Calculations on a Ga atom (bonded to 4 O; 3.52 Å from the defect) at interstitial H (charge -1; as H on metal; nearest metals Ga at 1.6 Å, In at 2.1 Å, Zn at 2.6 Å, Zn at 3.2 Å and Zn at 3.3 Å) in amorphous InGaZnO4 (cooled at 3 K/ps) with r2SCAN (remark: not checked against measurements; a learned potential made the glass; usually not the lowest form at this charge; includes a lasting rearrangement of the glass; without the cell's charged background, about 0.2 eV higher per unit of positive charge; with the core hole its sign may differ) yield an initial-state chemical shift of the Ga 1s binding energy from its mean in the defect-free film of -0.52 eV and a Ga 1s binding energy shift without final-state effects, relative to the same atom in the absence of the defect of -0.08 eV.